Computed values

Si(100)-(2×1), with one Cl on each dimer atom, etch step (*Si)2(*SiCl)Si• + XeF2(g) → (*Si)2(*SiCl)SiF + XeF(g) (the dangling bond taking F from XeF2), 1.18 nm² cell
functional: HSE06-D3(BJ)//r2SCAN+rVV10 with a CCSD(T) cluster correction
remark: this method missed its lab check on barriers; no saddle was found; semilocal DFT tends to lower or remove radicals' barriers
overall barrier (largest rise from any state to a later one, desorption included): 0.18 eV

amorphous InGaZnO4 generated with a cooling rate of 3 K/ps, O atom (bonded to 2 In and 2 Zn; 2.83 Å from the defect) at interstitial H (charge +1; as a hydroxyl; nearest metals Zn at 2.3 Å, Ga at 2.4 Å, In at 2.5 Å, In at 2.8 Å and Zn at 3.0 Å)
functional: HSE06 on r2SCAN geometries
remark: such values missed their lab check; a learned potential made the glass; includes a lasting rearrangement of the glass; the sign means little, as η is near 1
quadrupole coupling C_Q of ¹⁷O: 2.80 MHz